According to one-shot HSE06 on r2SCAN+rVV10 orbitals and geometries, a slab model of the tetragonal Hf<sub>0.5</sub>Zr<sub>0.5</sub>O<sub>2</sub> (100) surface (P42/nmc, free-standing, 8 cation layers) (orientation referred to a 3.6 Å × 3.6 Å × 5.2 Å cell, cation planes alternately Hf and Zr, 1 surface O per 37 Å² on each face replaced with 2 Cl apiece) (remark: not checked against measurements) has a surface energy (mean of both faces, relative to the crystal and free HCl and H2O at 0 K) of 0.42 J/m², an energy relative to the bulk monoclinic (P21/c) phase and free HCl and H2O at 0 K of 245.9 meV per cation and an energy of the crystal that it was cut from relative to the bulk monoclinic (P21/c) phase of 125.5 meV per cation. According to r2SCAN on r2SCAN+rVV10 geometries, an antipolar o-HfO<sub>2</sub> (100) film (Pbca, freestanding, 5 cation layers thick) (indexed with a = 10.0 Å, b = 5.2 Å, c = 5.0 Å, no adsorbates) (remark: not checked against measurements; it may have no barrier to the lower form; only metastable) has a surface energy (mean of both faces) of 2.18 J/m², an energy relative to the bulk monoclinic (P21/c) phase of 758.2 meV per cation and a magnitude of the difference between its faces' vacuum levels of 0.23 eV.